Calculated properties

AM05 gives NiSbTe (Pmn21) a mean density of states in a window of roughly ±0.2 eV centred on EF of 0.555 states/eV per atom.